Crystal & Space group & System & Method & Remark & Result \\
\hline
low-density a-InGaZnO$_4$ model with ρ = 4.75 g·cm⁻³ & - & O atom (bonded to 1 In, 1 Ga and 1 Zn at 1.86 to 2.02 Å), no defects, quench #7 & r2SCAN with semicore states & such values missed their lab check; a learned potential made the glass & ¹⁷O NMR quadrupolar coupling parameter C_Q 5.07 MHz \\
gaseous SiMeEt & - & name: ethyl(methyl)silicon & ωB97M-V//ωB97X-D3(BJ) & - & energy of the relaxed cation relative to the cation at the neutral geometry -0.44 eV; E(anion, optimized) − E(anion, neutral geometry) -0.12 eV \\
unmodified tungsten (110) & - & ordered monolayer of the carboxylic acid C13H10O2 (R-COOH → RCOO* + ½ H2, R = biphenyl-4-yl), 4.72 × 10¹⁴ molecules/cm², 2 per cell & optB88-vdW on rev-vdW-DF2 geometries & this kind of calculation missed its lab check; such changes were mostly too negative; noisy by about 0.05 eV & WF shift vs. uncoated substrate -2.11 eV \\
Si & - & pair made of substitutional Au and substitutional N, charge -1, spin 1/2, about Cs symmetry, nucleus: Au with 3 Si at 2.36 to 2.38 Å, part of the defect and with the most spin & HSE06 & transition-metal guests' couplings missed their lab check; the orbital term is left out, and may be large & isotropic HFCC of gold-197 -45.1 MHz; gold-197 anisotropic hf parameter b (A∥ = a + 2b) 20.5 MHz \\
tetragonal (P42/nmc) Hf$_{0.5}$Zr$_{0.5}$O$_2$:Ba with Ba at a cation-site fraction of 3.12% and compensating V_O at an O-site fraction of 1.56% & - & epitaxially strained to the (111) plane of the polar phase at -1% biaxial strain, in its own lowest-energy orientation, single Zr$_{16}$Hf$_{15}$BaO$_{63}$ SQS & r2SCAN+rVV10 & not checked against measurements; the tetragonal cell is distorted, and is tetragonal only on average & minimum pseudocubic lattice parameter 5.102 Å; middle pseudocubic lattice parameter 5.121 Å; long-axis lattice parameter of the pseudocubic cell 5.150 Å \\
(benzene)(1,3-cyclohexadiene)ruthenium adsorbed on hydroxylated anatase TiO2(001), with 4.7 terminal OH per nm² & - & undissociated, 0.78 molecules/nm² & r2SCAN+rVV10 & the real surface's reconstruction is left out & q$_{ads}$ (Bader, net) 0.09 e; adsorption-induced vacuum level shift -0.70 eV \\
the reaction CH3C* → CH3* + C* on Si-terminated IrSi(011) (axes b < a < c) & - & - & harmonic transition-state theory on optB88-vdW//rev-vdW-DF2 & the same calculation in rev-vdW-DF2 missed its lab check on barriers & lg(k$_{fwd}$/s⁻¹) at 200 °C -10.4; lg(k$_{fwd}$/s⁻¹) at 300 °C -6.4; lg(k$_{fwd}$/s⁻¹) at 400 °C -3.5; log10 of the reverse rate constant in s⁻¹ at 300 °C, per site at unit coverages -1.5 \\
beta-Ga$_2$O$_3$ & - & interstitial Ar atom & r2SCAN with HSE06 band edges & the carriers may be the host's own; a lower state may be missing; the guest may have taken a host atom's site & highest stable charge state 2 e \\
GaN & - & Re substituting for Ga & r2SCAN with HSE06 band edges & a further charge may be stable; a charge may not be stable & highest stable charge state 4 e \\
amorphous 1:1:4 indium-gallium-zinc oxide & - & O atom (neighbours Zn at 2.01 Å (which has 4 O), In at 2.10 Å (5 O), Zn at 2.10 Å (5 O), In at 2.17 Å (5 O)), pristine structure from quench run 3, 1 eV line broadening, absolute energy scale set by the measured peak of ZnO & LAK with a full core hole on r2SCAN geometries & not checked against measurements; a learned potential made the glass & O K-edge absorption cross section at the 1st of 5 peaks 0.73 Mb; σ$_{abs}$ at O K-edge peak 2 of 5 0.79 Mb; O K-edge XANES peak cross-section (peak 3 of 5) 0.69 Mb; photoabsorption cross-section σ at O K-edge peak 4 of 5 0.70 Mb; photoabsorption cross-section σ at O K-edge peak 5 of 5 0.43 Mb \\
interstitial H in amorphous In-Ga oxide (In:Ga = 1:1) & - & 180-atom sample no. 1 & DD-PBE0 + transition-state theory with r2SCAN prefactors & a learned potential made the glass; the activation energy is too high, to judge by measurements & log10 diffusion coefficient (cm²/s) of the defect with charge +1 at T = 100 °C -20.5; log10 diffusion coefficient (cm²/s) of the defect with charge +1 at T = 200 °C -16.5; log10 diffusion coefficient (cm²/s) of the defect with charge +1 at T = 300 °C -13.9; log10 diffusion coefficient (cm²/s) of the defect with charge +1 at T = 400 °C -12.0 \\
rhombohedral InGaZnO$_4$ (R3m) with Nb substituting for 11.1% of the Zn (1.4×10²¹ dopants per cm³) & - & periodically doped crystal, Ga and Zn segregated by layer, neutral dopants, cell held at the pristine r2SCAN size and shape, no spin-orbit interaction & TASK on r2SCAN geometries & not checked against measurements; one dopant per cell can't show mixed charge states & number of free electrons per dopant atom 1 \\
lithium–rhenium neutral-atom pair in isolation & - & minimum-energy electronic state among those found & scalar-relativistic r2SCAN & - & HOMO level at 0.125 Å separation -5.69 eV; HOMO level at 0.15 Å separation -5.49 eV; HOMO level at 0.2 Å separation -5.19 eV; HOMO level at 0.25 Å separation -4.97 eV; HOMO level at 0.3 Å separation -6.20 eV; HOMO level at 0.35 Å separation -6.29 eV \\
clean GaN(10$\bar{1}$0) with one Sc atom substituted at the nearest same-type surface site not bonded to the reaction site & - & reaction NH3(g) → NH2* + H* (dissociative adsorption; NH2 goes to the Ga atom and H to the N atom) at two bonded surface atoms (bare Ga and bare N), 1.32 nm² surface cell & HSE06-D3(BJ)//r2SCAN+rVV10 & not checked against measurements; the adsorbed state is at another site & adsorption energy before reaction (negative if bound) -1.60 eV \\
Ni(100) (FM state) with Cl on one Ni site 3.4 Å deep & - & - & BEEF-vdW on rescaled rev-vdW-DF2 geometries & the same calculation in rev-vdW-DF2 missed its lab check on pure metals & substitutional defect formation energy E$_f$ (Cl source: gaseous HCl − ½ H$_2$, Ni sink: ferromagnetic solid Ni) 3.05 eV; segregation energy relative to the equivalent site 5.2 Å below the surface (negative if this site is favored) 0.01 eV \\
gaseous ZrF2Cl & - & name: chlorodifluorozirconium & binary-encounter-Bethe (BEB) theory on Hartree-Fock orbitals with an ωB97M-V threshold & not checked against measurements; Hartree-Fock's electronic state may differ from DFT's & total ionisation cross section σ$_{ion}$ for 10 eV electrons 0.206 Å²; total ionisation cross section σ$_{ion}$ for 12 eV electrons 0.416 Å²; total ionisation cross section σ$_{ion}$ for 15 eV electrons 1.07 Å²; total ionisation cross section σ$_{ion}$ for 20 eV electrons 2.70 Å²; total ionisation cross section σ$_{ion}$ for 30 eV electrons 5.34 Å²; total ionisation cross section σ$_{ion}$ for 50 eV electrons 7.69 Å² \\
Cu & Fm$\bar{3}$m & substitutional-interstitial Al-N pair (Al on the Cu site), 3.23 Å pair in a 108-site cell, 3 host atoms common to both first shells, N–Cu coordination number 6 & PBEsol on rescaled r2SCAN geometries & not checked against measurements & E$_{bind}$ (> 0 attractive, < 0 repulsive) -0.055 eV \\
decomposition step of surface-bound cyclic C(CH$_2$)CCHCHCH to cyclic C(CH)CCHCHCH plus adsorbed H on Al/Sc-terminated Al$_3$Sc(111) & - & - & harmonic transition-state theory on RPBE//rev-vdW-DF2 & - & lg(k$_{fwd}$/s⁻¹) at 200 °C 3.8; lg(k$_{fwd}$/s⁻¹) at 300 °C 5.5; lg(k$_{fwd}$/s⁻¹) at 400 °C 6.7; log10 of the reverse rate constant in s⁻¹ at 300 °C, per site at unit coverages 4.8 \\
TaNiB & Cmcm & r2SCAN structure, axes c < a < b & r2SCAN + SOC + Boltzmann transport with a constant mean free path & the same calculation in r2SCAN missed its lab check; a component's sign depends on the scattering that is assumed; so anisotropic that a polycrystal's value can lie far from the mean & ordinary Hall coefficient for B ∥ a and ω$_{cτ}$ ≪ 1 at 295 K (R$_H$ < 0 for electrons) 2.34 ×10⁻¹⁰ m³/C; ordinary R$_H$ (B ∥ b, B → 0, 295 K) 4.05 ×10⁻¹⁰ m³/C; initial slope dρ_H/dB of the ordinary Hall resistivity at 295 K for B ∥ c (negative if electron-like) -1.10 ×10⁻¹⁰ m³/C; ordinary ⟨R$_H$⟩ (295 K, B → 0, orientation average) 1.76 ×10⁻¹⁰ m³/C \\
thermal ALD of RuAl on Al-terminated RuAl(100) from Ru(chd)(CO)3, then AlH3(N(CH3)3) & - & doses: 10 Pa for 2 s then 100 Pa for 10 s, with 5 s purges, chd: 1,3-cyclohexadiene & a mean-field microkinetic model on optB88-vdW//rev-vdW-DF2 (worse than guessing on published processes) & this model missed its lab check; growth from the precursor alone may be false; the model has no sink for the precursor's carbon, so any that stays limits growth; some by-products' volatility is assumed; no growth of RuAl, with solid C favoured; that may be false, as this functional puts deposition too far uphill; not yet steady & net growth per cycle (GPC) of Al at 100 °C 0.0070 atoms/nm²; net growth per cycle (GPC) of Ru at 100 °C 0.00 atoms/nm² \\
scandium-doped GaN, rocksalt phase, doping level 33.3% of cation sites & - & fully relaxed Ga$_{32}$Sc$_{16}$N$_{48}$ supercell, one special quasi-random structure & PBEsol & - & a lattice parameter 4.315 Å \\
EtCp/Ir(111) & - & surface cell area 1.03 nm² & rev-vdW-DF2 & - & work function at an adsorbate density of 1.0 nm⁻² 4.46 eV; layer-averaged Bader charge of the adsorbates at a surface density of 1.0 nm⁻² -0.08 e; work function at an adsorbate density of 1.9 nm⁻² 3.95 eV; layer-averaged Bader charge of the adsorbates at a surface density of 1.9 nm⁻² -0.19 e; work function at an adsorbate density of 2.9 nm⁻² 3.53 eV; layer-averaged Bader charge of the adsorbates at a surface density of 2.9 nm⁻² -0.27 e \\
Ru(0001) (clean surface) & - & surface Ru atom (bonded to 9 Ru, and to 2 C and Ru of the adsorbate; 0.1 Å above the adsorbate-free surface's top heavy atom) beside intact adsorbed (2,4-dimethylpentadienyl)(ethylcyclopentadienyl)ruthenium, θ = 0.99 nm⁻² & r2SCAN on r2SCAN+rVV10 geometries & partly dissociated, with a bond stretched by over 18% & ground-state q$_{Bader}$(Ru) 0.08 e; final-state Bader charge of Ru, including the core-hole charge -0.22 e \\
the reaction Ni(PF3)3* → Ni(PF3)2* + PF3* on Si-terminated NiSi2(111) & - & - & r2SCAN+rVV10//rev-vdW-DF2 & this method puts whole depositions too far uphill & reaction energy at infinite separation of the adsorbed species 0.16 eV \\